Calculated properties

| crystal | case | functional | product-state bond length of the newly formed Al–O bond [angstrom] | product-state bond length of the newly formed H–O bond [angstrom] |
|---|---|---|---|---|
| hydroxylated h-La2O3(0001) with 10.0 OH/nm² | reaction O-AlEt2* + H2O → O-AlEt(OH)* + C2H6 (co-reactant's ligand exchange; following O-H* + AlEt3 → O-AlEt2* + C2H6; the grafted Al is bonded to one O and one OH of the surface), lateral cell area of 1.20 nm² | r2SCAN+rVV10 | 1.75 | 0.97 |